DFT results

We ran r2SCAN on interstitial Pd (Pd_i) diffusion in titanium monosilicide (TiSi) (space group Pnma) (lattice constants b < c < a) and found that its Bader charge on Pd in the most stable configuration is -1.35 e, its magnetic moment of Pd in the lowest-energy state is 0 μB, its defect-induced volume change upon relaxation, lowest-energy state is 23.4 Å³, its shortest Pd-Si distance in the lowest-energy state is 2.35 Å and its shortest Pd-Ti distance in the lowest-energy state is 2.36 Å.
When an added Pd atom in a-InGaZnO4 (+2 charge state, average over supercells) is calculated with r2SCAN (remark: a learned potential made the glass), the Q_Bader(Pd) at the initial minimum of the migration path is 0.85 e, the total magnetisation at the starting point of the migration path is 0.0 μB, the distance between Pd and the closest neighboring atom in the initial configuration for migration is 2.00 Å and the elastic strain energy of the glass network at the start of migration is 2.45 eV.
When Pd diffusion via vacancies in molybdenum monocarbide (MoC) (space group P-6m2) (on the Mo sublattice, in a pair with one Mo vacancy) is calculated with r2SCAN, the Q_B(Pd, TS) from Bader charge analysis is 0.25 e, the magnetic moment of Pd at the transition state is 0 μB, the defect relaxation volume in the saddle-point configuration is 1.4 Å³, the minimum Pd-C distance at the transition state is 2.24 Å and the minimum Pd-Mo distance at the transition state is 2.82 Å.
When interstitial Pd (Pd_i) diffusion in zirconium disilicide (ZrSi2) (space group Cmcm) (lattice parameters ordered b > a > c) is calculated with r2SCAN, the Bader charge on Pd in the most stable configuration is -1.75 e, the magnetic moment of Pd in the lowest-energy state is 0 μB, the defect-induced volume change upon relaxation, lowest-energy state is 17.6 Å³, the shortest Pd-Si distance in the lowest-energy state is 2.33 Å and the shortest Pd-Zr distance in the lowest-energy state is 2.96 Å.
We ran r2SCAN on Pd replacing B in zirconium boride (ZrB2) (space group P6/mmm) and found that its Bader charge on Pd is -1.33 e, its magnetic moment on the Pd atom is 0 μB, its trace of the relaxation volume tensor is 15.6 Å³, its shortest palladium-boron distance is 2.05 Å and its shortest palladium-zirconium distance is 2.64 Å.